First-principles data

formula & space group & case & method & remark & result \\
\hline
CaO6SrZr2 & P4/mmm, no. 123 & - & DFT (r2SCAN) & - & average electron effective mass 0.52 m_0 \\
ordered TiSi0.75Ge0.25 & P2/m, no. 10 & (100) in-plane biaxial strain of +1% & PET-OMAD-S (machine-learned potential) & - & total energy per atom referenced to zero strain 1.419 meV atom⁻¹; average in-plane stress (tensile positive) 1.538 GPa \\
AlIrRh2 & P4/mmm, no. 123 & - & PET-OMat-S (machine-learned potential) & - & min. optical phonon freq. at Γ (imag. as negative) 114.4 cm^-1 \\
GeO7Sc2Sn & Cm, no. 8 & - & DFT (r2SCAN) & - & density 4.420 g/cm³; avg. NN distance rNN 1.877 angstrom; unit-cell parameter a 6.573 angstrom; lattice parameter b 8.862 angstrom; length of lattice vector c 5.184 angstrom; conventional unit-cell parameter β 101.9 deg \\
HfS3SeW & P3m1, no. 156 & - & DFT (r2SCAN) & doubtful: it includes the strain energy of another functional's geometry & E_f -1.07 eV/atom \\
In2Ga2SbBi3 & Pm & -3.6% biaxial strain in the (001) plane & DFT (PBEsol) & - & unit-cell parameter a 4.578 angstrom; lattice parameter b 4.616 angstrom; length of lattice vector c 9.981 angstrom; density 8.799 g/cm³; avg. NN distance rNN 2.957 angstrom; shortest Ga–neighbor distance in the first coordination shell 2.882 angstrom \\
AlCuPt & F-43m, no. 216 & - & PW91 & - & electronic DOS in a window of about ±0.2 eV centered on the Fermi energy 0.365 states/eV per atom; Fermi-surface average of vF 8.456 10⁵ m/s \\
NbO6Sr2Ti & P4/mmm, no. 123 & under uniaxial strain of -1.6% in the [001] direction & DFT (PBEsol) & - & unit-cell parameter a 3.972 angstrom; length of lattice vector c 7.792 angstrom; density 5.564 g/cm³; avg. NN distance rNN 2.109 angstrom; shortest O–neighbor distance in the first coordination shell 1.929 angstrom; longest O bond length in the first coordination shell 1.986 angstrom \\
ClNPt2 & P-4m2, no. 115 & constrained to the Pt2NBr lattice & DFT (r2SCAN) & - & avg. NN distance rNN 2.182 angstrom; average distance from the Cl site to its 4 nearest neighbors 2.582 angstrom \\
HfO4W & Pc, no. 7 & - & DFT (PBE) & - & unit-cell parameter a 5.063 angstrom; lattice parameter b 5.069 angstrom; length of lattice vector c 5.332 angstrom; density 10.59 g/cm³; avg. NN distance rNN 2.059 angstrom; conventional unit-cell parameter β 102.2 deg \\
L12 Au3Ni & Pm-3m, no. 221 & P = 8 GPa & DFT (PBE) & - & cell volume per atom 15.5 Å3/atom \\
CoBN2 & P-6m2 & - & DFT (LDA) & - & cell volume per atom 10.2 Å3/atom \\
HgTe3Zn2 & I-4m2, no. 119 & - & Stillinger-Weber (force field) & - & min. optical phonon freq. at Γ (imag. as negative) 51.47 cm^-1 \\
titanium(IV) selenide (TiSe2) & - & 2D slab, biaxial strain ε∥ = +1% & LDA (VWN)+SOC & - & electronic DOS in a window of about ±0.2 eV centered on the Fermi energy 0.268 states/eV per atom \\
C2SiV & P3m1, no. 156 & FM ordering & DFT (PBEsol) & - & electronic DOS in a window of about ±0.4 eV centered on the Fermi energy 0.520 states/eV per atom; spin polarization near the Fermi level 12.78 %; largest local spin magnetic moment μ_spin 0.429 Bohr magnetons \\
InAlGa2As2Sb2 & Pm & - & PBE+D3(BJ)+SOC & - & theoretical E_gap 0.00 eV \\